| formula | space group | method | bulk modulus [GPa] |
|---|---|---|---|
| BaSr₂Hf₃O₉ (barium strontium hafnium oxide) | P4/mmm, #123 | PBEsol | 175 |